Ba₂AgO₃ [#71] by r2SCAN meta-GGA -> density of states within about 0.4 eV of the Fermi level 0.113 states/eV per atom
ZrPd₂Al₅ [#139] by GGA-PBEsol -> density of states within about 0.2 eV of the Fermi level 0.205 states/eV per atom, shear modulus (Hill average) 80.28 GPa, Young's modulus (Hill average) 199.4 GPa, elastic constant C11 224.9 GPa, elastic constant C12 64.80 GPa, elastic constant C13 88.67 GPa
Ag₂CdP₂S₆, neutral antisite P on the S sublattice (PS) in a sheet, 33-atom supercell by HISS -> theoretical widest gap near the Fermi level 1.601 eV, theoretical gap between filled and empty levels 1.569 eV, net spin moment of the cell 1 μB, largest spin moment on one atom 0.383 μB
Mg₂HfPd₉ [#123], neutral antisite Pd on the Mg sublattice (PdMg), pure-element reservoirs, 48-atom supercell by BEEF-vdW (remark: doubtful: it includes the strain energy of another functional's geometry) -> formation energy 1.64 eV
Zr₃PtCu₂Al₃ (101̄0) [#189], t_film = 11.4 Å by GGA-PBEsol -> theoretical band gap 0.00 eV
Au14ZnIn [P4/mmm], Pd substituting for Au (site 2 of 5), 1 in 28 by optB88-vdW -> density of states within about 0.4 eV of the Fermi level 0.319 states/eV per atom
Pd₄Ag₅ (001) [#139], t_film = 7.9 Å by HSE06 hybrid DFT (remark: doubtful: it includes the strain energy of another functional's geometry) -> surface energy 1.15 J/m²
Mg₂ZrAgAuGa₂ [#10] by GGA-PBEsol -> volume 18.6 Å³ per atom
Al₂NP (010) [#8], t_film = 3.5 Å by DFT-LDA (remark: doubtful: it includes the strain energy of another functional's geometry) -> surface energy 0.90 J/m²
Ag₁₃In₂ (110) [#2], t_film = 7.8 Å by TM (remark: doubtful: it includes the strain energy of another functional's geometry) -> surface energy 1.35 J/m²
KGeO₆I [#149], neutral interstitial O (Oᵢ), 27-atom supercell by DD-RSH-CAM+SOC -> theoretical widest gap near the Fermi level 6.347 eV, theoretical gap between filled and empty levels 6.347 eV
Sc₂MnRh₃ (010) [#65], t_film = 13.1 Å by GGA-PBEsol -> net magnetic moment 0.72 μB per atom
Zr2Pd2Au [Cmcm] by r2SCAN+D3(BJ)-ATM+SOC -> theoretical band gap 0.00 eV
Au₅Cu (101̄0) [#189], t_film = 4.2 Å by optB88-vdW -> density of states within about 0.2 eV of the Fermi level 0.253 states/eV per atom
HfAlC₂ (110) [#123], t_film = 11.3 Å by HISS -> density of states within about 0.2 eV of the Fermi level 0.477 states/eV per atom
Zr₂SSeTe₂ [#6], two-dimensional crystal, 3-layer by HSE06+D3(BJ) -> ionization potential 5.08 eV
beta-cristobalite-type GeO2 [I-42d], (110) surface, 9.0 Å film by SevenNet-0 (machine-learned potential) -> surface energy 1.32 J/m²
PtBiAs [#198] by HSE06 hybrid DFT -> theoretical band gap 0.00 eV
Mg2CdZnO4 [P4/mmm], neutral Mg vacancy (site 2 of 2), 32-atom cell by HSE06 hybrid DFT -> theoretical widest gap near the Fermi level 2.409 eV, theoretical gap between filled and empty levels 0.000 eV
Co₃Pd, slab model of the (0001) surface, ~8 Å thick, outermost Pd replaced by W by HSE06 hybrid DFT -> density of states within about 0.2 eV of the Fermi level 0.297 states/eV per atom, spin polarisation near the Fermi level -10.10 %, largest spin moment on one atom 2.083 μB
TaWN2 [Cmc21] by DFT-LDA -> density of states within about 0.2 eV of the Fermi level 0.421 states/eV per atom
MnFeGa [#107] by PBEsol+DMFT -> largest lasting moment of a d shell in the paramagnet 0.726 μB, largest instantaneous moment of a d shell 2.169 μB, mass enhancement of the quasiparticles 1.891
ScZrCoZn [#216] by GGA-PBEsol -> density of states within about 0.4 eV of the Fermi level 0.812 states/eV per atom
Fe₃ZnAl₄ [#123], neutral antisite Zn on the Fe sublattice (ZnFe) (site 2 of 3), 32-atom supercell by BEEF-vdW -> density of states within about 0.4 eV of the Fermi level 0.664 states/eV per atom, spin polarisation near the Fermi level -6.92 %, net spin moment of the cell 4.593 μB, largest spin moment on one atom 1.770 μB
HfTe₂ [#166], two-dimensional crystal, 1L by DFT-LDA -> density of states within about 0.2 eV of the Fermi level 0.284 states/eV per atom
Cs2MgPb [Cmcm] by HSE06 hybrid DFT -> theoretical widest gap near the Fermi level 0.440 eV, theoretical gap between filled and empty levels 0.440 eV
NbAl3 [Pm-3m] by SCAN -> density of states within about 0.4 eV of the Fermi level 0.467 states/eV per atom
HfCoAl₂, slab model of the (001) surface, thickness t ≈ 13 Å (ordered-cell indices), Ga substitution at the outermost Al sites by HISS -> work function 4.27 eV
Sc₈Fe₃RuPd₄ [#139] by WC (remark: doubtful) -> density of states within about 0.4 eV of the Fermi level 0.492 states/eV per atom
InTe [#225], substitutional Se impurity at the Te site (SeTe), site fraction 1/16 by GGA-PBEsol (remark: doubtful) -> substitution energy -0.19 eV
TbB₆ (111) [#221], t_film = 7.1 Å by HSE06 hybrid DFT -> theoretical band gap 0.00 eV
BaSr₄Ca₈ (110) [#12], t_film = 15.5 Å by GGA-PBEsol -> surface energy 0.53 J/m²